As measured, undoped SiO2 (amorphous, fused silica) has a band gap of 8.9 eV. Calculations on a substitutional bismuth impurity at the silicon site (Bi_{Si}) in β-cristobalite SiO2 (I-42d) (25% Bi doping) with DFT-HSE06 yield a calculated width of the largest electronic gap close to EF of 3.974 eV, a calculated gap between the highest occupied and lowest unoccupied levels of 1.843 eV, a total spin moment per cell of 1 μB and a maximum spin magnetic moment on a single atom of 0.305 μB.
Calculations on the (11-20) face of hexagonal IrB3 (P-6m2) (5.8 Å thick film) with DFT (LDA) yield a workfunction of 5.79 eV.
Calculations on tetragonal LaPdAgSn2 (P4/nmm) with MACE-MPA-0 (machine-learned potential) yield an average volume per atom of 24.0 Å³/atom.
Calculations on orthorhombic CdSnAsSb (I212121) with DFT-r2SCAN yield an E_form of -0.13 eV/atom.
With DFT-PBEsol, we obtain for the (11-20) face of trigonal BaCaZn2Ge2 (P-3m1) (4.3 Å thick film) a surface energy per unit area of 0.84 J m-2.
Calculations on a substitutional indium impurity at the aluminum site (In_{Al}) (site 5 of 7) in trigonal CuAl3 (P-3m1) (8.33% In doping) with DFT-HSE06 yield an average DOS within approximately ±0.4 eV of the Fermi level of 0.293 states/eV per atom.
With optPBE-vdW, we obtain for Ru substituting for Fe in Fe2Co3Ni3 (P-1) (1 in 8) an average DOS within approximately ±0.4 eV of the Fermi level of 1.271 states/eV per atom, a degree of spin polarisation around EF of -38.53 %, a total spin moment per cell of 42.56 μB and a maximum spin magnetic moment on a single atom of 2.245 μB.
With SevenNet-0 (machine-learned potential), we obtain for the (100) surface of Cs2PtF4Cl2 (I4/mmm) (3.5 Å film) a surface energy per unit area of 0.17 J m-2.
Calculations on trigonal Nb2W4Mo3 (P-3m1) with SG4 yield an average volume per atom of 15.9 Å³/atom.
With r²SCAN+SOC, we obtain for Ta5Pd (P-1) an average DOS within approximately ±0.4 eV of the Fermi level of 0.739 states/eV per atom.
With r²SCAN+D3(BJ), we obtain for a substitutional iodine impurity at the chlorine site (I_{Cl}) in tetragonal BaBi4O6Cl2 (I4/mmm) (1/4 substitution) a substitution energy of 0.85 eV.
Calculations on FeRu3Ga2 (Amm2) with DFT-r2SCAN yield an average DOS within approximately ±0.4 eV of the Fermi level of 0.602 states/eV per atom, a degree of spin polarisation around EF of 8.84 %, a maximum spin magnetic moment on a single atom of 3.027 μB and a mixing enthalpy with respect to Cmcm Fe2Ga and Cmcm Ru2Ga of -47.71 meV per atom.
Calculations on a (101) film of Ca3W2N6 (slab thickness of about 8 Å, indexed in the ordered cell, N atoms nearest the surface replaced with As) with DFT-r2SCAN yield an electron affinity (EA) of 4.21 eV.
With rMGGAC, we obtain for the (110) surface of Cr4Al (I4/m) (18.1 Å film) an average DOS within approximately ±0.2 eV of the Fermi level of 0.582 states/eV per atom.
Calculations on the (111) surface of Cs2MnBr6 (Fm-3m) (12.2 Å film) with DFT-r2SCAN yield a magnetic moment per atom of 0.33 μ_B/atom.
Calculations on the (10-10) face of rhombohedral Rb2AuCl (R-3m) (8.1 Å thick film) with optB88-vdW (remark: doubtful: it includes the strain energy of another functional's geometry) yield a surface energy per unit area of 0.36 J m-2.
With DFT-PBEsol, we obtain for a neutral tin antisite on the arsenic site (Sn_{As}) in hexagonal Y10Sn3As3 (P-62m) (32-atom cell, chemical potentials of the pure elements) a formation enthalpy of 0.80 eV.
With DFT-PBEsol, we obtain for the (10-10) surface of HfNb2C3 (P-3m1) (11.0 Å film) a workfunction of 4.21 eV.
With rev-vdW-DF2, we obtain for the (001) face of orthorhombic Pd8InGa2 (Immm) (18.2 Å thick film) an average DOS within approximately ±0.2 eV of the Fermi level of 0.441 states/eV per atom.
Calculations on a (010) film of WPt3Ni (about 14 Å thick (on the ordered crystal's own axes), with Ir for the outermost Pt) with DFT-r2SCAN yield a workfunction of 5.01 eV.
With WC, we obtain for the (10-10) surface of WNi2 (P6/mmm) (14.0 Å film) a workfunction of 4.92 eV.
Calculations on a neutral palladium antisite on the germanium site (Pd_{Ge}) in trigonal La3PdSn3Ge2 (P31m) (27-site supercell) with GAM yield an average DOS within approximately ±0.4 eV of the Fermi level of 0.672 states/eV per atom.
Calculations on a substitutional magnesium impurity at the palladium site (Mg_{Pd}) in B2 PdCu (6.25% Mg doping) with DFT-r2SCAN yield a unit-cell edge length a of 2.983 Å, an average bond length at the dopant site (8 nearest neighbors) of 2.619 Å and a relative change in mean atomic volume of 0.309 %.
Calculations on the (10-10) face of hexagonal NbCo2 (P63/mmc) (8.2 Å thick film) with DFT-PBEsol yield a mean distance to the closest neighbouring atom of 2.409 Å, a distance between the top and bottom atomic planes of the slab of 6.860 Å and a shortest interatomic distance of 2.228 Å.